Computed values

Compound  Symmetry  Case  Functional  Remark  Shortest As–Si separation, defect charge 0 [Å]  As displacement from the ideal lattice site, charge state 0 [Å]  Shortest As–Si separation, defect charge -2 [Å]  As displacement from the ideal lattice site, charge state -2 [Å]  Shortest As–Si separation, defect charge -4 [Å]  As displacement from the ideal lattice site, charge state -4 [Å]
β-Si3N4  P63/m  As on N's site, on the 6h site with 3 Si neighbours at a mean 1.74 Å  DD-RSH-CAM  this charge state isn't settled  2.15  0.89  2.20  0.90  2.37  2.04